Computed values

Calculations on substitutional F on the O site in amorphous In-Zn-O (In:Zn = 1:2) (Fermi level at the conduction band minimum, against ½F2 and ½O2) with HSE06 hybrid DFT (remark: a learned potential made the glass; not checked against measurements; some sites trap no further electrons) yield a formation energy spread (1σ) over sites at charge +1 of 0.29 eV.
With r2SCAN meta-GGA, we obtain for Sr replacing Ga in wurtzite gallium mononitride (net spin 1 μB at charge 0 and 0 μB at charge -1) (remark: such values missed their lab check) a ΔE_rel at q = 0, initial geometry q = -1 of 0.27 eV, a mean number of phonons emitted (Huang–Rhys factor) on relaxing in charge state 0 from the charge -1 geometry of 8.0, an effective phonon energy ħΩ in charge state 0, along the 0/-1 configuration coordinate of 19 meV, a ΔE_rel at q = -1, initial geometry q = 0 of 0.46 eV, a mean number of phonons emitted (Huang–Rhys factor) on relaxing in charge state -1 from the charge 0 geometry of 14 and an effective phonon energy ħΩ in charge state -1, along the 0/-1 configuration coordinate of 25 meV.
With scalar-relativistic r2SCAN, we obtain for an isolated system of one neutral hafnium atom and one neutral rhenium atom (lowest electronic state found, positive if the Re end is positive) a μ(R = 0.45 Å) of 0.34 D, a μ(R = 0.5 Å) of -0.68 D, a μ(R = 0.6 Å) of -2.26 D, a μ(R = 0.7 Å) of -5.15 D, a μ(R = 0.8 Å) of -3.02 D and a μ(R = 0.9 Å) of -2.43 D.
With RPBE//rev-vdW-DF2, we obtain for ZnCl₂/Ir(111) (remark: the same calculation in rev-vdW-DF2 missed its lab check) an E_ads (negative if bound) of -0.56 eV and an energy of formation from Zn(s), HCl(g) and H₂(g) of -1.62 eV.
Calculations on an O atom (bonded to 2 In and 1 Ga; 3.63 Å from the defect) at an O vacancy holding one H (charge -1; as H on metal; the missing O was bonded to 1 In, 1 Ga and 1 Zn; nearest metals In at 2.2 Å, In at 2.6 Å, Ga at 3.3 Å, Zn at 3.6 Å and Ga at 3.8 Å) in a-In–Ga–Zn–O with cation ratio In:Ga:Zn = 2:1:1 with HSE06 on r2SCAN geometries (remark: such values missed their lab check; a learned potential made the glass; it may ionize in a larger cell; metals trap two of the electrons, and in HSE06 such forms are almost never as stable as charge +1; includes a lasting rearrangement of the glass) yield a ¹⁷O C_Q of 4.53 MHz.
Calculations on Pd on Si's site in α-quartz SiO2 [P3221] (in its lowest form at each charge) with HSE06 hybrid DFT (remark: the spin is unsure; not checked against measurements) yield an E(0/+) - E_VBM of 0.84 eV, a pressure derivative of the (+1/0) level position above the valence-band maximum of 53 meV/GPa and a shift per unit pressure of the (+1/0) trap depth measured from the conduction band edge, EC − ET of 53 meV/GPa.
With r2SCAN meta-GGA, we obtain for wurtzite AlN with Sc on 25% of the cation sites ((0001) film at -2% biaxial strain, one quasi-random Al36Sc12N48 cell) (remark: not checked against measurements) a static dielectric constant perpendicular to c at fixed strain of 8.85 and a low-frequency dielectric constant for E ∥ c, clamped cell of 10.99.
With r2SCAN with half a core hole, we obtain for an O atom (neighbours Zn at 1.93 Å (which has 4 O), Zn at 1.96 Å (5 O), In at 2.12 Å (5 O), Zn at 2.32 Å (5 O)) in a-In–Ga–Zn–O with cation ratio In:Ga:Zn = 4:2:3 (defect-free, quenched sample 4, 1 eV broadening, energy scale calibrated to ZnO's measured peak) (remark: such values missed their lab check; a learned potential made the glass) a photon energy at which the O K-edge absorption cross section first reaches 0.25 Mb of 531.28 eV, a centroid energy of the O K-edge absorption spectrum between 528 and 548 eV of 538.64 eV, an energy position of peak 1 of 2 in the O K-edge X-ray absorption near-edge structure of 536.2 eV and an energy position of oxygen K-edge XANES peak 2 of 2 of 538.9 eV.
With optB88-vdW//rev-vdW-DF2, we obtain for an adlayer of dmbd on Ru(0001) (1.59 nm² cell, dmbd: 2,3-dimethylbutadiene) (remark: not checked against measurements; a forced packing, past saturation) an average adsorption energy per adsorbate at a coverage of 3.8 nm⁻² (negative if bound) of -1.03 eV and an average adsorption energy per adsorbate at a coverage of 4.4 nm⁻² (negative if bound) of -0.41 eV.
Calculations on Ce on Ge's site in zinc-blende GeSi [F-43m] with r2SCAN with HSE06 band edges (remark: less sure for a partly filled d or f shell; a charge may not be stable; not converged with the cell's size; not checked against measurements) yield an E(0/+) - E_VBM of 0.40 eV, an E_CBM - E(0/+) of 0.69 eV, an E(-/0) - E_VBM of 0.44 eV and an E_CBM - E(-/0) of 0.65 eV.
Calculations on dissociative ionization of gaseous SbF₂Cl into SbF₂ + Cl⁺ + 2 e⁻ by electron impact with r2SCAN-D4//ωB97X-D3(BJ) (remark: not checked against measurements) yield a thermochemical threshold Eth(0 K) of 16.69 eV.
Calculations on an MFM capacitor at V = 0 (film: Pca21 Hf₀.₅Zr₀.₅O₂ (001), both electrodes: Mo (110)) (8 cation planes thick, ordered alloy, bcc Mo strained to fit the film, abrupt single-domain model, polarization counted from cubic fluorite, with 1 O removed for each outermost cation at its top interface) with TASK on r2SCAN+rVV10 geometries (remark: not checked against measurements; such voltages were far off in lab checks, mostly with the wrong sign) yield a built-in potential at zero displacement field (top minus bottom electron barrier) of -0.78 V.
With r2SCAN on HSE06 geometries, we obtain for a Zn monovacancy neighboring W replacing In in InGaZnO₄ (indium gallium zinc oxide) [P2/m, no. 10] (Ga and Zn ordered in rows, charge +2, spin 1/2, on the In site with 6 O at a mean 2.19 Å, about C1 symmetry, nucleus: O with 2 Ga at 1.86 to 2.18 Å and 2 Zn at 2.01 to 2.02 Å, 2.55 Å from the atom with the most spin) (remark: not fully relaxed) a quadrupolar coupling constant χ of oxygen-17 of -2.67 MHz and a N↑ − N↓ in the atom's Voronoi cell of 0.102 electrons.
Calculations on thin melt-quenched SiOCH liner on bcc W(110) (layer of 51 atoms per nm², mean of 2 samples, 114 Å² surface cell) with PBEsol + Boltzmann transport (remark: the same calculation in r2SCAN missed its lab check; a learned potential made the layer) yield a drift-momentum loss fraction 1 − p on electron scattering (specular = 0) of 0.670, a one surface's contribution to (ρ − ρ0)d in a thick film, averaged over all current directions of 8.99 μΩ cm nm, a resistivity increase due to surface scattering times film thickness, per surface, for thick films carrying current along [001] of 10.91 μΩ cm nm and a resistivity increase due to surface scattering times film thickness, per surface, for thick films carrying current along [11̄0] of 7.07 μΩ cm nm.
Calculations on an isolated system of one neutral vanadium atom and one neutral gold atom (lowest electronic state found, spin-unrestricted) with scalar-relativistic r2SCAN yield a number of spin-up minus spin-down electrons with the atoms 2.2 Å apart of 4.
With ωB97M-V//ωB97X-D3(BJ), we obtain for the loss of H⁻ from the loosely bound InH₃(OH₂)⁻ complex to give InH₂(OH₂) in the gas phase (remark: not checked against measurements) a ΔE of dissociation at 0 K of 2.85 eV.
With ωB97M-V/SMD//B3LYP-D4 with no outer waters, we obtain for the aqueous conversion of [MoO(H2O)5]²⁺ (distorted octahedral, singlet) to [Mo(OH)2(H2O)4]²⁺ (octahedral, triplet) (balanced by liquid water) (remark: not checked against measurements) a Gibbs energy change under standard-state conditions at 25 °C of 27.3 kJ mol⁻¹.
With rev-vdW-DF2, we obtain for CH₃C(CH₂)CH₃/W(110) a closest C(ads)–W(surf) contact of 2.21 Å, a closest H(ads)–W(surf) contact of 2.08 Å, an adsorbate C–H bond length of 1.16 Å and a length of the longest C-C bond within the adsorbed species of 1.52 Å.
Calculations on an O atom (bonded to 3 Ga; 3.90 Å from the defect) at interstitial H (charge -1; as H on metal; nearest metals Ga at 1.5 Å, Ga at 1.9 Å, Ga at 2.9 Å, Ga at 3.2 Å and Ga at 3.3 Å) in Ga₂O₃ in the amorphous state with r2SCAN meta-GGA (remark: such values missed their lab check; a learned potential made the glass; usually not the lowest form at this charge) yield a ¹⁷O C_Q of 4.52 MHz and an asymmetry parameter η of the electric field gradient tensor of 0.70.
With r2SCAN+rVV10, we obtain for initially bare rutile SnO2(110), after adsorbing 0.8 HCl per nm² (1.29 nm² cell) (remark: from a provisional projection; sensitive to the slab's thickness) an average O-Sn back-bond ICOHP before surface modification (bonds that stay intact, surface O that receives 1 added H) of -6.07 eV and a ⟨ICOHP⟩ of intact O–Sn backbonds, after modification, surface O with 1 added H of -4.13 eV.
Calculations on an unsupported (110) nanosheet comprising 6 cationic layers of t-HfO₂ (P42/nmc) (indexed on a 3.6 × 3.6 × 5.2 Å cell, with 2 HCl taken up on each face per 26 Å² cell) with LDA on r2SCAN+rVV10 geometries (remark: not checked against measurements; it may have no barrier to the lower form; the bare film was held to its symmetry; only metastable) yield an energy of adsorption on the initially bare film, per HCl (negative when energetically favoured) of -2.034 eV.
With rev-vdW-DF2, we obtain for breakdown of CCC already adsorbed on Al/Ir-terminated IrAl(110) into C2* and adsorbed C (remark: not checked against measurements) a surface reaction energy ΔE, each adsorbate in its own cell of -0.20 eV.
With r2SCAN-D4//ωB97X-D3(BJ), we obtain for the gas-phase ion-pair formation e⁻ + SiMeI3 → SiI3⁻ + CH3⁺ + e⁻ (remark: not checked against measurements) a thermochemical threshold Eth(0 K) of 10.39 eV.
Calculations on gaseous MoOF3 (name: trifluorooxomolybdenum) with ωB97X-D3(BJ) yield an energy of zero-point vibrations of 0.251 eV, a lowest harmonic vibrational wavenumber of 54 1/cm and a highest harmonic vibrational frequency of 1118 1/cm.
With HSE06 ΔSCF on r2SCAN+rVV10 geometries, we obtain for an O atom (bonded to C, and to Si of the surface; O-C 1.31 Å, O-surface Si 1.83 Å) of intact adsorbed Mo(CO)6 on bare Si(100), with buckled dimers (p(2×2)) (coverage 0.85 per nm²) (remark: not checked against measurements; at best metastable, as a reacted form is lower; less sure, as electrons probably drifted into a level that the hole pulls down) a core-level O 1s binding-energy shift (relative to O bonded to C in gaseous hexacarbonylmolybdenum) of -2.55 eV.
Calculations on interstitial H neighboring N replacing O in m-zirconium(IV) oxide (in its lowest form at each charge) with DD-r2SCAN (remark: not checked against measurements) yield a relaxation volume ΔV_rel of the +2 charge state, Fermi energy at the valence band edge of 2.4 Å3, a charge-state +2 relaxation volume, Fermi level pinned to the conduction band edge of 3.0 Å3, a ∂E^f/∂ε_biax, (001) plane, tensile ε > 0, q = +2, EF = VBM of -21 meV/% and a first derivative of the defect formation energy with respect to tensile strain, [100] uniaxial stress, q = +2, Fermi level pinned at the top of the valence band of 30 meV/%.
With harmonic transition-state theory on optB88-vdW//rev-vdW-DF2, we obtain for the reaction Al(EtCp)Cl* → AlCl* + (EtCp)* on Al-terminated RuAl(100) (remark: the same calculation in rev-vdW-DF2 missed its lab check on barriers; no saddle, and the path may rise further) a log10 of the forward rate constant in s⁻¹ at 200 °C of 9.7, a log10 of the forward rate constant in s⁻¹ at 300 °C of 10.2, a log10 of the forward rate constant in s⁻¹ at 400 °C of 10.4 and a log10 of the reverse rate coefficient in s⁻¹ per surface site at 300 °C, for unit coverages of the reacting species of 10.3.
With ωB97M-V/SMD//B3LYP-D4 with no outer waters, we obtain for [Ga(HP₂O₇)(OH)(H₂O)₃]⁻ in aqueous solution (octahedral, singlet, ligand bound by 2 phosphoryl O, protonated at phosphoryl O; ligand, in any protonation state: pyrophosphate) an energy of the highest occupied molecular orbital of -10.064 eV, an orbital energy of the possibly diffuse LUMO of 0.481 eV, a continuum solvation free energy ΔG_solv of -541.1 kJ mol⁻¹ and a dipole moment μ about the centre of mass of 31.61 D.
With DD-r2SCAN, we obtain for interstitial Ti in beta-trisilicon tetranitride (net spin 2 μB at charge +2 and 3 μB at charge +1) a ΔQ (+2/+1) of 0.65 amu^½ Å and a maximum displacement of any atom between the q = +2 and q = +1 geometries of 0.04 Å.
With B2GP-PLYP-D3(BJ)//ωB97X-D3(BJ), we obtain for bond scission in a free In(SiH₃) molecule yielding In and SiH₃ (remark: not checked against measurements) a bond dissociation energy D_0 of 2.07 eV.
Calculations on Mo(CO)6 adsorbed on a full inhibitor layer of C6H6 (bound by C6H6 → C6H5* + ½ H2; 2.6 per nm²), less one molecule per cell, on bare Mo(110) (1.54 nm² cell) with r2SCAN+rVV10 (remark: the adsorbed molecule has taken so much charge that it has all but reacted) yield a shortest C–Mo distance between the molecule and the surface (C in the molecule, Mo in the surface) of 1.99 Å, a vertical distance of the precursor's Mo above the undisturbed layer's highest heavy atom of 0.0 Å and an adsorbate net charge from Bader analysis of -3.59 e.
With DFT (PBEsol), we obtain for (Zn, W) co-doped rutile TiO₂ with 1 Zn and 1 W on Ti sites in 8 formula units (lowest arrangement found, stress-free, space group P1) (remark: not checked against measurements; functionals give different space groups) a lowest optical phonon frequency ω(Γ) for the 24-atom cell with no LO-TO correction of 19 1/cm and a highest optical phonon frequency at q = 0 (24-atom cell, no non-analytical correction) of 879 1/cm.